First-principles data

tetragonal LaMn2P2 (#139), (001) surface by DFT-r2SCAN => work function 2.36 eV